Relaxed structures from a DFT study of a neutral B atom on Ga's site in clean GaAs(001)-β2(2×4)

They can include metastable forms and reference structures, such as a clean host or a free molecule. Learned potentials proposed many of the starting structures, and made any amorphous part.

A slab (As88BGa75H24), relaxed in r2SCAN+rVV10 with the first 56 atoms held:
188
Lattice="15.9741 0 0 0 15.9741 0 0 0 27.5" pbc="T T F"
H 0.833 0 6
H 3.16 0 6
H 7.154 0 6
H 8.82 0 6
H 11.147 0 6
H 15.141 0 6
H 3.16 3.994 6
H 4.827 3.994 6
H 7.154 3.994 6
H 11.147 3.994 6
H 12.814 3.994 6
H 15.141 3.994 6
H 0.833 7.987 6
H 3.16 7.987 6
H 7.154 7.987 6
H 8.82 7.987 6
H 11.147 7.987 6
H 15.141 7.987 6
H 3.16 11.981 6
H 4.827 11.981 6
H 7.154 11.981 6
H 11.147 11.981 6
H 12.814 11.981 6
H 15.141 11.981 6
As 1.997 0 6.994
As 5.99 0 6.994
As 9.984 0 6.994
As 13.977 0 6.994
As 1.997 3.994 6.994
As 5.99 3.994 6.994
As 9.984 3.994 6.994
As 13.977 3.994 6.994
As 1.997 7.987 6.994
As 5.99 7.987 6.994
As 9.984 7.987 6.994
As 13.977 7.987 6.994
As 1.997 11.981 6.994
As 5.99 11.981 6.994
As 9.984 11.981 6.994
As 13.977 11.981 6.994
Ga 1.997 1.997 8.406
Ga 5.99 1.997 8.406
Ga 9.984 1.997 8.406
Ga 13.977 1.997 8.406
Ga 1.997 5.99 8.406
Ga 5.99 5.99 8.406
Ga 9.984 5.99 8.406
Ga 13.977 5.99 8.406
Ga 1.997 9.984 8.406
Ga 5.99 9.984 8.406
Ga 9.984 9.984 8.406
Ga 13.977 9.984 8.406
Ga 1.997 13.977 8.406
Ga 5.99 13.977 8.406
Ga 9.984 13.977 8.406
Ga 13.977 13.977 8.406
As 12.001 1.948 9.821
As 0.02 2.015 9.821
As 4.008 1.954 9.828
As 8.013 2.022 9.829
As 0.02 5.965 9.812
As 4.015 6.034 9.807
As 8.004 5.961 9.808
As 11.999 6.037 9.811
As 4.007 9.947 9.828
As 12 9.944 9.822
As 0.02 10.012 9.822
As 8.013 10.015 9.829
As 0.023 13.949 9.815
As 8.004 13.946 9.81
As 4.015 14.019 9.81
As 11.997 14.022 9.814
Ga 0.1 3.994 11.234
Ga 4.037 4.007 11.18
Ga 8.102 4.006 11.248
Ga 12.039 3.997 11.166
Ga 0.049 7.984 11.219
Ga 8.049 7.975 11.211
Ga 0.107 11.985 11.248
Ga 4.038 11.997 11.19
Ga 12.032 11.988 11.181
Ga 0.055 15.963 11.227
Ga 8.047 15.957 11.218
Ga 4.091 7.977 11.277
Ga 12.09 7.986 11.283
Ga 8.102 11.995 11.257
Ga 4.093 15.959 11.283
Ga 12.085 15.965 11.291
As 2.074 4.024 12.635
As 6.053 3.99 12.58
As 10.096 4.024 12.635
As 14.04 4.005 12.578
As 2.058 7.961 12.649
As 10.05 7.961 12.649
As 6.054 11.981 12.595
As 14.04 11.999 12.586
As 6.084 7.99 12.674
As 14.071 7.971 12.698
As 2.083 12.012 12.658
As 10.087 12.011 12.658
As 2.066 15.946 12.664
As 10.043 15.945 12.664
As 14.071 15.941 12.699
As 6.085 15.97 12.685
Ga 2.108 2.022 14.003
Ga 6.065 2.032 14.041
Ga 10.023 2.022 14.003
Ga 14.051 2.032 14.006
Ga 6.066 5.954 14.022
Ga 2.107 9.993 14.01
Ga 6.065 10.017 14.047
Ga 10.024 9.993 14.009
Ga 14.052 10.035 14.021
Ga 6.066 13.939 14.049
Ga 14.053 5.934 14.079
Ga 1.994 5.974 14.112
Ga 10.138 5.973 14.112
Ga 14.053 13.916 14.105
Ga 2.01 13.964 14.144
Ga 10.123 13.963 14.144
As 0.114 2.033 15.357
As 12.017 2.017 15.359
As 4.056 5.941 15.42
As 8.076 5.931 15.419
As 0.118 10.036 15.373
As 12.013 10.02 15.374
As 4.082 2.07 15.457
As 8.05 2.08 15.455
As 4.081 10.023 15.464
As 8.051 10.032 15.463
As 4.071 13.931 15.472
As 8.062 13.921 15.471
As 0.001 5.95 15.59
As 12.132 5.954 15.591
As 0.008 13.932 15.617
As 12.124 13.937 15.618
Ga 8.07 0.019 16.745
Ga 8.065 7.96 16.743
Ga 4.063 0.019 16.757
Ga 12.302 0.113 16.834
Ga 15.807 0.117 16.823
Ga 4.067 7.96 16.754
Ga 12.312 8.099 16.819
Ga 15.797 8.103 16.808
Ga 12.229 3.857 16.946
Ga 15.88 3.861 16.955
Ga 4.144 4.035 16.966
Ga 7.992 4.035 16.974
Ga 12.209 11.845 16.994
Ga 15.899 11.849 17.003
Ga 4.119 11.977 16.974
Ga 8.016 11.976 16.982
As 1.965 0.001 18.095
As 10.163 0 18.092
As 6.069 0.106 18.101
As 6.069 7.835 18.123
As 1.949 7.983 18.072
As 10.18 7.983 18.07
As 2.06 3.951 18.347
As 10.078 3.951 18.349
As 14.058 0.709 18.437
As 14.058 8.681 18.435
As 2.09 11.944 18.432
As 10.048 11.943 18.434
As 14.052 3.235 18.484
As 14.052 11.206 18.507
As 6.066 11.982 18.515
As 6.066 4.256 18.567
Ga 2.698 6.082 19.332
Ga 9.436 6.082 19.332
Ga 2.674 1.854 19.452
Ga 9.461 1.854 19.452
B 6.068 6.281 19.5
Ga 2.713 9.788 19.47
Ga 9.422 9.788 19.471
Ga 2.672 14.113 19.456
Ga 9.463 14.112 19.457
Ga 6.068 9.724 19.706
Ga 6.069 14.246 19.724
Ga 6.069 1.926 19.77
As 4.439 6.565 20.902
As 7.696 6.564 20.904
As 4.185 9.064 21.204
As 7.951 9.064 21.206
As 4.127 14.755 21.24
As 8.009 14.754 21.243
As 4.116 1.292 21.255
As 8.02 1.292 21.257

A slab (As88BGa75H24), relaxed in r2SCAN+rVV10 with the first 56 atoms held:
188
Lattice="15.9741 0 0 0 15.9741 0 0 0 27.5" pbc="T T F"
H 0.833 0 6
H 3.16 0 6
H 7.154 0 6
H 8.82 0 6
H 11.147 0 6
H 15.141 0 6
H 3.16 3.994 6
H 4.827 3.994 6
H 7.154 3.994 6
H 11.147 3.994 6
H 12.814 3.994 6
H 15.141 3.994 6
H 0.833 7.987 6
H 3.16 7.987 6
H 7.154 7.987 6
H 8.82 7.987 6
H 11.147 7.987 6
H 15.141 7.987 6
H 3.16 11.981 6
H 4.827 11.981 6
H 7.154 11.981 6
H 11.147 11.981 6
H 12.814 11.981 6
H 15.141 11.981 6
As 1.997 0 6.994
As 5.99 0 6.994
As 9.984 0 6.994
As 13.977 0 6.994
As 1.997 3.994 6.994
As 5.99 3.994 6.994
As 9.984 3.994 6.994
As 13.977 3.994 6.994
As 1.997 7.987 6.994
As 5.99 7.987 6.994
As 9.984 7.987 6.994
As 13.977 7.987 6.994
As 1.997 11.981 6.994
As 5.99 11.981 6.994
As 9.984 11.981 6.994
As 13.977 11.981 6.994
Ga 1.997 1.997 8.406
Ga 5.99 1.997 8.406
Ga 9.984 1.997 8.406
Ga 13.977 1.997 8.406
Ga 1.997 5.99 8.406
Ga 5.99 5.99 8.406
Ga 9.984 5.99 8.406
Ga 13.977 5.99 8.406
Ga 1.997 9.984 8.406
Ga 5.99 9.984 8.406
Ga 9.984 9.984 8.406
Ga 13.977 9.984 8.406
Ga 1.997 13.977 8.406
Ga 5.99 13.977 8.406
Ga 9.984 13.977 8.406
Ga 13.977 13.977 8.406
As 0.023 2.022 9.826
As 4.008 1.957 9.831
As 8.013 2.024 9.832
As 11.998 1.955 9.825
As 0.021 5.96 9.811
As 4.015 6.029 9.808
As 8.004 5.956 9.808
As 11.999 6.033 9.811
As 4.008 9.942 9.828
As 12.001 9.939 9.822
As 0.02 10.006 9.822
As 8.013 10.01 9.829
As 8.004 13.949 9.808
As 0.02 13.956 9.81
As 4.015 14.022 9.808
As 11.999 14.029 9.81
Ga 0.107 3.998 11.248
Ga 4.038 4.007 11.19
Ga 12.032 4.001 11.181
Ga 0.049 7.974 11.219
Ga 8.048 7.967 11.211
Ga 0.1 11.989 11.234
Ga 4.038 11.997 11.18
Ga 8.101 11.995 11.248
Ga 12.038 11.992 11.166
Ga 0.055 15.969 11.227
Ga 8.047 15.959 11.218
Ga 8.101 4.006 11.257
Ga 4.092 7.97 11.277
Ga 12.09 7.976 11.283
Ga 4.093 15.962 11.283
Ga 12.085 15.971 11.291
As 6.054 3.992 12.595
As 14.041 4.012 12.586
As 2.058 7.946 12.649
As 10.05 7.946 12.649
As 2.075 12.017 12.635
As 6.053 11.982 12.581
As 10.095 12.016 12.634
As 14.04 12.007 12.577
As 2.083 4.027 12.658
As 10.087 4.027 12.658
As 6.085 7.976 12.674
As 14.071 7.965 12.697
As 2.065 15.937 12.664
As 10.044 15.936 12.664
As 6.085 15.97 12.685
As 14.071 15.97 12.698
Ga 2.102 2.007 14.005
Ga 6.065 2.03 14.049
Ga 10.029 2.007 14.005
Ga 14.052 2.054 14.031
Ga 6.066 5.952 14.048
Ga 2.088 9.997 13.972
Ga 6.065 10.014 14.024
Ga 10.043 9.997 13.972
Ga 14.051 10.036 14.003
Ga 6.066 13.936 14.041
Ga 14.053 5.935 14.094
Ga 2.014 5.978 14.148
Ga 10.118 5.977 14.148
Ga 2.015 13.949 14.142
Ga 10.118 13.948 14.141
Ga 14.053 13.939 14.079
As 12.01 2.042 15.382
As 0.121 2.057 15.38
As 0.113 10.039 15.353
As 4.059 10.026 15.406
As 8.072 10.036 15.405
As 12.018 10.023 15.354
As 4.073 2.037 15.456
As 8.059 2.047 15.455
As 4.078 5.945 15.481
As 8.054 5.936 15.48
As 4.08 13.896 15.472
As 8.053 13.887 15.471
As 0.004 5.955 15.609
As 12.128 5.959 15.609
As 0.001 13.954 15.593
As 12.132 13.959 15.594
Ga 8.066 8.016 16.745
Ga 8.069 15.957 16.745
Ga 12.302 0.124 16.835
Ga 15.807 0.128 16.823
Ga 4.066 8.015 16.757
Ga 12.312 8.113 16.816
Ga 15.796 8.117 16.805
Ga 4.064 15.956 16.756
Ga 12.231 11.867 16.945
Ga 12.211 3.876 16.995
Ga 15.898 3.879 17.003
Ga 4.119 3.984 16.974
Ga 8.017 3.984 16.982
Ga 4.144 11.925 16.968
Ga 7.992 11.926 16.976
Ga 15.878 11.871 16.954
As 1.966 0.026 18.093
As 10.163 0.026 18.091
As 1.946 8.017 18.074
As 10.182 8.017 18.071
As 6.069 8.137 18.125
As 6.069 15.871 18.101
As 2.058 11.996 18.347
As 10.081 11.996 18.349
As 14.058 0.707 18.442
As 2.089 4.002 18.431
As 10.049 4.002 18.434
As 14.058 8.706 18.428
As 14.052 3.233 18.509
As 6.066 3.97 18.515
As 14.052 11.232 18.479
As 6.066 11.698 18.569
Ga 2.695 6.179 19.441
Ga 9.439 6.179 19.442
Ga 2.714 9.889 19.363
Ga 9.42 9.889 19.362
Ga 2.656 14.117 19.422
Ga 9.478 14.116 19.423
Ga 2.689 1.856 19.484
Ga 9.446 1.856 19.485
B 6.068 9.677 19.516
Ga 6.068 1.713 19.74
Ga 6.068 6.232 19.692
Ga 6.068 14.035 19.754
As 4.447 9.38 20.925
As 7.689 9.381 20.927
As 4.176 6.877 21.182
As 7.959 6.878 21.185
As 4.107 14.652 21.231
As 8.029 14.652 21.234
As 4.134 1.189 21.263
As 8.002 1.189 21.265

A slab (As88BGa75H24), relaxed in r2SCAN+rVV10 with the first 56 atoms held:
188
Lattice="15.9741 0 0 0 15.9741 0 0 0 27.5" pbc="T T F"
H 0.833 0 6
H 3.16 0 6
H 7.154 0 6
H 8.82 0 6
H 11.147 0 6
H 15.141 0 6
H 3.16 3.994 6
H 4.827 3.994 6
H 7.154 3.994 6
H 11.147 3.994 6
H 12.814 3.994 6
H 15.141 3.994 6
H 0.833 7.987 6
H 3.16 7.987 6
H 7.154 7.987 6
H 8.82 7.987 6
H 11.147 7.987 6
H 15.141 7.987 6
H 3.16 11.981 6
H 4.827 11.981 6
H 7.154 11.981 6
H 11.147 11.981 6
H 12.814 11.981 6
H 15.141 11.981 6
As 1.997 0 6.994
As 5.99 0 6.994
As 9.984 0 6.994
As 13.977 0 6.994
As 1.997 3.994 6.994
As 5.99 3.994 6.994
As 9.984 3.994 6.994
As 13.977 3.994 6.994
As 1.997 7.987 6.994
As 5.99 7.987 6.994
As 9.984 7.987 6.994
As 13.977 7.987 6.994
As 1.997 11.981 6.994
As 5.99 11.981 6.994
As 9.984 11.981 6.994
As 13.977 11.981 6.994
Ga 1.997 1.997 8.406
Ga 5.99 1.997 8.406
Ga 9.984 1.997 8.406
Ga 13.977 1.997 8.406
Ga 1.997 5.99 8.406
Ga 5.99 5.99 8.406
Ga 9.984 5.99 8.406
Ga 13.977 5.99 8.406
Ga 1.997 9.984 8.406
Ga 5.99 9.984 8.406
Ga 9.984 9.984 8.406
Ga 13.977 9.984 8.406
Ga 1.997 13.977 8.406
Ga 5.99 13.977 8.406
Ga 9.984 13.977 8.406
Ga 13.977 13.977 8.406
As 12.002 1.949 9.821
As 0.02 2.014 9.821
As 4.007 1.951 9.827
As 8.013 2.021 9.828
As 0.019 5.965 9.812
As 4.014 6.033 9.808
As 8.004 5.961 9.807
As 12.001 6.037 9.81
As 4.007 9.949 9.828
As 12.002 9.944 9.822
As 0.019 10.013 9.822
As 8.013 10.015 9.828
As 0.017 13.949 9.817
As 8.004 13.946 9.811
As 4.016 14.018 9.812
As 12.002 14.022 9.814
Ga 0.1 3.993 11.233
Ga 4.031 4.004 11.178
Ga 8.101 4.005 11.245
Ga 12.042 3.999 11.167
Ga 0.048 7.985 11.218
Ga 8.049 7.975 11.209
Ga 4.041 11.996 11.195
Ga 12.043 11.989 11.18
Ga 0.043 15.963 11.23
Ga 8.051 15.957 11.218
Ga 4.087 7.979 11.274
Ga 12.094 7.985 11.282
Ga 0.093 11.985 11.252
Ga 8.104 11.994 11.258
Ga 4.092 15.958 11.285
Ga 12.094 15.967 11.289
As 2.071 4.021 12.637
As 6.048 3.987 12.574
As 10.096 4.022 12.629
As 14.044 4.007 12.581
As 2.056 7.957 12.65
As 10.053 7.962 12.643
As 2.074 12.012 12.648
As 6.06 11.979 12.601
As 10.098 12.017 12.647
As 14.035 11.995 12.611
As 6.08 7.993 12.667
As 14.074 7.976 12.7
As 2.055 15.931 12.657
As 10.054 15.941 12.655
As 6.088 15.969 12.685
As 14.067 15.962 12.719
Ga 2.084 2.005 13.987
Ga 6.068 2.034 14.04
Ga 10.043 2.013 13.988
Ga 14.041 2.058 14.043
Ga 6.047 5.955 14.006
Ga 2.094 9.998 13.997
Ga 10.046 10.001 13.993
Ga 14.068 5.938 14.075
Ga 1.996 5.97 14.119
Ga 10.134 5.973 14.103
Ga 6.074 10.012 14.053
Ga 14.044 10.023 14.052
Ga 6.075 13.941 14.055
Ga 14.049 13.93 14.115
Ga 2.006 13.953 14.144
Ga 10.134 13.963 14.138
As 0.116 2.05 15.382
As 4.059 2.027 15.422
As 8.074 2.067 15.431
As 11.998 2.069 15.397
As 4.055 5.929 15.432
As 8.055 5.93 15.392
As 0.124 10.025 15.388
As 4.068 10.03 15.441
As 8.084 10.041 15.445
As 11.998 10.003 15.407
As 4.072 13.908 15.466
As 8.081 13.924 15.468
As 0.008 5.955 15.606
As 12.138 5.964 15.565
As 0.008 13.938 15.624
As 12.121 13.96 15.629
Ga 8.091 0.022 16.743
Ga 4.04 7.976 16.73
Ga 8.082 7.96 16.703
Ga 4.054 15.965 16.748
Ga 12.284 0.145 16.847
Ga 15.804 0.124 16.835
Ga 12.28 8.063 16.848
Ga 15.81 8.099 16.842
Ga 4.091 3.972 16.922
Ga 8.009 4.025 16.923
Ga 12.182 3.93 16.997
Ga 15.879 3.88 16.991
Ga 15.903 11.85 17.002
Ga 12.215 11.86 16.99
Ga 4.14 11.96 16.979
Ga 8.038 11.977 16.975
As 6.074 7.967 18.024
As 1.966 0 18.1
As 10.158 0.137 18.12
As 10.149 7.812 18.117
As 1.975 7.983 18.121
As 6.074 15.963 18.071
As 14.05 0.725 18.444
As 6.05 3.941 18.431
As 2.081 3.974 18.402
As 9.998 4.272 18.417
As 14.046 8.68 18.446
As 2.1 11.948 18.418
As 10.071 11.966 18.416
As 14.03 3.254 18.504
As 14.054 11.209 18.505
As 6.101 11.948 18.523
B 9.497 6.185 19.151
Ga 2.732 6.109 19.442
Ga 9.502 9.769 19.441
Ga 2.677 14.106 19.448
Ga 9.503 14.179 19.444
Ga 2.686 1.844 19.468
Ga 9.43 2.048 19.481
Ga 2.734 9.819 19.482
Ga 6.114 6.128 19.61
Ga 6.063 1.772 19.722
Ga 6.146 9.704 19.723
Ga 6.095 14.179 19.73
As 8.329 6.507 20.743
As 4.248 6.686 21.208
As 8.101 8.987 21.177
As 4.218 9.192 21.247
As 4.141 14.704 21.234
As 8.036 14.765 21.235
As 4.136 1.236 21.254
As 7.996 1.302 21.253

A slab (As88BGa75H24), relaxed in r2SCAN+rVV10 with the first 56 atoms held:
188
Lattice="15.9741 0 0 0 15.9741 0 0 0 27.5" pbc="T T F"
H 0.833 0 6
H 3.16 0 6
H 7.154 0 6
H 8.82 0 6
H 11.147 0 6
H 15.141 0 6
H 3.16 3.994 6
H 4.827 3.994 6
H 7.154 3.994 6
H 11.147 3.994 6
H 12.814 3.994 6
H 15.141 3.994 6
H 0.833 7.987 6
H 3.16 7.987 6
H 7.154 7.987 6
H 8.82 7.987 6
H 11.147 7.987 6
H 15.141 7.987 6
H 3.16 11.981 6
H 4.827 11.981 6
H 7.154 11.981 6
H 11.147 11.981 6
H 12.814 11.981 6
H 15.141 11.981 6
As 1.997 0 6.994
As 5.99 0 6.994
As 9.984 0 6.994
As 13.977 0 6.994
As 1.997 3.994 6.994
As 5.99 3.994 6.994
As 9.984 3.994 6.994
As 13.977 3.994 6.994
As 1.997 7.987 6.994
As 5.99 7.987 6.994
As 9.984 7.987 6.994
As 13.977 7.987 6.994
As 1.997 11.981 6.994
As 5.99 11.981 6.994
As 9.984 11.981 6.994
As 13.977 11.981 6.994
Ga 1.997 1.997 8.406
Ga 5.99 1.997 8.406
Ga 9.984 1.997 8.406
Ga 13.977 1.997 8.406
Ga 1.997 5.99 8.406
Ga 5.99 5.99 8.406
Ga 9.984 5.99 8.406
Ga 13.977 5.99 8.406
Ga 1.997 9.984 8.406
Ga 5.99 9.984 8.406
Ga 9.984 9.984 8.406
Ga 13.977 9.984 8.406
Ga 1.997 13.977 8.406
Ga 5.99 13.977 8.406
Ga 9.984 13.977 8.406
Ga 13.977 13.977 8.406
As 0.016 2.022 9.827
As 4.009 1.959 9.832
As 8.014 2.024 9.831
As 12.003 1.953 9.825
As 0.019 5.959 9.812
As 4.015 6.027 9.807
As 8.004 5.955 9.808
As 12.001 6.032 9.811
As 4.007 9.943 9.828
As 12.002 9.939 9.822
As 0.019 10.006 9.823
As 8.013 10.01 9.828
As 8.004 13.95 9.807
As 0.02 13.957 9.81
As 4.014 14.025 9.807
As 12.001 14.026 9.81
Ga 4.041 4.008 11.193
Ga 12.042 3.999 11.179
Ga 0.048 7.973 11.219
Ga 8.048 7.967 11.21
Ga 0.1 11.99 11.234
Ga 4.031 12 11.178
Ga 8.102 11.995 11.247
Ga 12.042 11.989 11.168
Ga 0.043 15.969 11.229
Ga 8.051 15.959 11.217
Ga 0.093 3.998 11.251
Ga 8.104 4.005 11.257
Ga 4.086 7.968 11.275
Ga 12.093 7.978 11.283
Ga 4.093 15.963 11.284
Ga 12.094 15.969 11.289
As 2.074 4.028 12.646
As 6.06 3.993 12.601
As 10.099 4.022 12.648
As 14.035 4.016 12.611
As 10.052 7.946 12.644
As 2.071 12.019 12.637
As 6.048 11.987 12.574
As 10.097 12.017 12.631
As 14.044 12.002 12.582
As 2.055 7.952 12.651
As 6.08 7.973 12.667
As 14.073 7.962 12.701
As 10.054 15.94 12.656
As 14.067 15.949 12.718
As 2.057 15.951 12.654
As 6.088 15.972 12.684
Ga 2.1 2.019 14.003
Ga 10.042 2.008 14
Ga 14.048 2.04 14.041
Ga 2.084 10.002 13.983
Ga 6.045 10.014 14.005
Ga 10.041 9.997 13.968
Ga 14.066 10.032 14.008
Ga 6.069 13.936 14.04
Ga 6.075 2.028 14.055
Ga 14.045 5.948 14.122
Ga 2.001 5.973 14.134
Ga 6.073 5.956 14.052
Ga 10.138 5.97 14.132
Ga 14.043 13.911 14.114
Ga 1.995 13.968 14.123
Ga 10.137 13.956 14.13
As 12.025 10.013 15.336
As 12.007 2.016 15.396
As 0.123 2.052 15.383
As 4.074 2.06 15.449
As 0.119 10.034 15.377
As 4.056 10.039 15.416
As 8.049 10.038 15.377
As 4.057 13.942 15.437
As 8.078 13.903 15.449
As 8.079 2.045 15.452
As 4.065 5.937 15.456
As 8.086 5.926 15.462
As 0.01 5.96 15.623
As 12.112 5.972 15.64
As 0.006 13.942 15.613
As 12.113 13.913 15.634
Ga 4.056 0.011 16.747
Ga 4.038 8 16.728
Ga 8.077 8.015 16.701
Ga 8.095 15.955 16.746
Ga 15.809 0.123 16.83
Ga 12.278 8.14 16.844
Ga 15.811 8.116 16.842
Ga 12.289 0.091 16.855
Ga 8.002 11.937 16.923
Ga 4.089 11.989 16.921
Ga 12.215 3.864 16.99
Ga 15.902 3.877 17.001
Ga 4.139 4 16.978
Ga 8.038 3.983 16.975
Ga 12.177 11.797 16.993
Ga 15.881 11.859 16.992
As 6.07 8.01 18.023
As 1.968 0.027 18.098
As 6.075 0.016 18.072
As 1.975 8.018 18.12
As 10.141 8.181 18.116
As 10.164 15.865 18.125
As 14.059 0.701 18.446
As 2.099 3.999 18.417
As 10.071 3.978 18.417
As 14.051 8.693 18.447
As 9.986 11.678 18.415
As 2.08 11.974 18.401
As 6.045 12.013 18.432
As 14.057 3.228 18.506
As 6.099 4.005 18.522
As 14.04 11.219 18.505
B 9.473 9.782 19.172
Ga 9.513 6.196 19.412
Ga 2.664 14.127 19.439
Ga 9.484 1.791 19.474
Ga 2.695 1.864 19.476
Ga 2.715 6.15 19.454
Ga 2.748 9.861 19.468
Ga 9.441 13.925 19.456
Ga 6.108 9.833 19.625
Ga 6.093 1.781 19.747
Ga 6.142 6.256 19.705
Ga 6.059 14.19 19.706
As 8.317 9.44 20.764
As 4.207 6.753 21.225
As 8.103 6.953 21.157
As 4.253 9.259 21.23
As 7.997 14.645 21.234
As 4.125 14.709 21.231
As 4.146 1.241 21.258
As 8.025 1.182 21.259

A slab (As88BGa75H24), relaxed in r2SCAN+rVV10 with the first 56 atoms held:
188
Lattice="15.9741 0 0 0 15.9741 0 0 0 27.5" pbc="T T F"
H 0.833 0 6
H 3.16 0 6
H 7.154 0 6
H 8.82 0 6
H 11.147 0 6
H 15.141 0 6
H 3.16 3.994 6
H 4.827 3.994 6
H 7.154 3.994 6
H 11.147 3.994 6
H 12.814 3.994 6
H 15.141 3.994 6
H 0.833 7.987 6
H 3.16 7.987 6
H 7.154 7.987 6
H 8.82 7.987 6
H 11.147 7.987 6
H 15.141 7.987 6
H 3.16 11.981 6
H 4.827 11.981 6
H 7.154 11.981 6
H 11.147 11.981 6
H 12.814 11.981 6
H 15.141 11.981 6
As 1.997 0 6.994
As 5.99 0 6.994
As 9.984 0 6.994
As 13.977 0 6.994
As 1.997 3.994 6.994
As 5.99 3.994 6.994
As 9.984 3.994 6.994
As 13.977 3.994 6.994
As 1.997 7.987 6.994
As 5.99 7.987 6.994
As 9.984 7.987 6.994
As 13.977 7.987 6.994
As 1.997 11.981 6.994
As 5.99 11.981 6.994
As 9.984 11.981 6.994
As 13.977 11.981 6.994
Ga 1.997 1.997 8.406
Ga 5.99 1.997 8.406
Ga 9.984 1.997 8.406
Ga 13.977 1.997 8.406
Ga 1.997 5.99 8.406
Ga 5.99 5.99 8.406
Ga 9.984 5.99 8.406
Ga 13.977 5.99 8.406
Ga 1.997 9.984 8.406
Ga 5.99 9.984 8.406
Ga 9.984 9.984 8.406
Ga 13.977 9.984 8.406
Ga 1.997 13.977 8.406
Ga 5.99 13.977 8.406
Ga 9.984 13.977 8.406
Ga 13.977 13.977 8.406
As 0.02 2.021 9.822
As 4.011 1.963 9.836
As 8.014 2.027 9.83
As 11.998 1.962 9.83
As 0.02 5.964 9.81
As 4.014 6.029 9.806
As 8.004 5.958 9.805
As 12 6.035 9.809
As 4.007 9.946 9.826
As 12.001 9.941 9.82
As 0.02 10.007 9.82
As 8.013 10.013 9.825
As 8.004 13.945 9.808
As 0.021 13.952 9.81
As 4.019 14.011 9.816
As 11.996 14.014 9.818
Ga 0.102 4 11.239
Ga 4.049 4.018 11.2
Ga 12.026 4.013 11.191
Ga 0.049 7.979 11.218
Ga 8.047 7.972 11.204
Ga 0.102 11.985 11.237
Ga 4.046 11.985 11.202
Ga 12.024 11.975 11.19
Ga 0.053 15.966 11.219
Ga 8.052 15.959 11.209
Ga 8.104 4.01 11.254
Ga 4.082 7.973 11.267
Ga 12.096 7.981 11.275
Ga 8.102 11.993 11.251
Ga 4.096 15.959 11.278
Ga 12.093 15.968 11.281
As 2.076 4.029 12.645
As 6.072 4.017 12.609
As 14.042 4.014 12.586
As 2.056 7.953 12.65
As 10.055 7.953 12.63
As 2.073 12.008 12.647
As 6.07 11.959 12.608
As 14.042 11.999 12.583
As 10.053 15.941 12.646
As 10.075 4.054 12.669
As 6.074 7.984 12.653
As 14.072 7.967 12.695
As 10.072 11.984 12.667
As 2.062 15.938 12.651
As 6.091 15.971 12.675
As 14.076 15.955 12.695
Ga 2.102 2.01 13.989
Ga 6.076 2.034 14.032
Ga 10.038 2.015 13.981
Ga 14.059 2.044 14.016
Ga 2.088 9.991 13.997
Ga 9.994 9.954 14.02
Ga 14.052 10.03 14.013
Ga 6.075 13.937 14.032
Ga 14.05 5.941 14.092
Ga 2.001 5.976 14.132
Ga 6.087 5.991 14.058
Ga 6.083 9.981 14.056
Ga 14.059 13.926 14.09
Ga 2.006 13.957 14.132
Ga 10.129 13.956 14.118
Ga 10.093 6.018 14.158
As 12.006 10.029 15.344
As 0.125 2.042 15.367
As 4.078 2.044 15.427
As 12.019 2.031 15.358
As 8.074 2.09 15.424
As 4.07 5.937 15.441
As 0.109 10.021 15.377
As 4.07 10.034 15.425
As 4.073 13.925 15.443
As 8.075 13.883 15.44
As 8.051 6.167 15.54
As 8.044 9.809 15.524
As 0.002 5.952 15.607
As 12.118 5.961 15.592
As 0.008 13.935 15.609
As 12.13 13.951 15.592
Ga 4.061 0.001 16.738
Ga 8.09 0.003 16.716
Ga 4.139 7.99 16.727
B 8.032 7.991 16.655
Ga 12.31 0.12 16.82
Ga 15.813 0.119 16.821
Ga 12.19 8.113 16.807
Ga 15.776 8.098 16.832
Ga 4.136 3.987 16.942
Ga 8.035 4.073 16.921
Ga 8.03 11.894 16.92
Ga 4.131 11.976 16.943
Ga 12.224 3.87 16.956
Ga 15.899 3.867 16.979
Ga 15.886 11.848 16.987
Ga 12.217 11.859 16.952
As 9.859 8.008 17.799
As 6.307 7.99 17.889
As 1.974 0.014 18.09
As 6.084 0.003 18.058
As 10.172 0.016 18.072
As 1.996 8.004 18.062
As 14.06 0.708 18.432
As 2.099 3.979 18.385
As 10.069 3.989 18.364
As 13.976 8.68 18.427
As 2.093 11.967 18.387
As 10.063 11.964 18.362
As 14.054 3.234 18.487
As 6.102 3.98 18.464
As 14.032 11.207 18.49
As 6.098 11.975 18.465
Ga 9.453 6.158 19.327
Ga 9.467 1.864 19.445
Ga 2.73 6.133 19.382
Ga 2.749 9.84 19.416
Ga 9.43 9.821 19.359
Ga 2.686 14.115 19.429
Ga 9.484 14.112 19.416
Ga 2.706 1.855 19.458
Ga 6.209 6.219 19.6
Ga 6.208 9.742 19.619
Ga 6.101 1.779 19.72
Ga 6.1 14.183 19.704
As 4.277 6.722 21.101
As 4.286 9.221 21.127
As 4.162 1.24 21.239
As 8.034 1.241 21.243
As 8.108 6.721 21.203
As 8.1 9.222 21.229
As 4.153 14.705 21.215
As 8.041 14.707 21.22
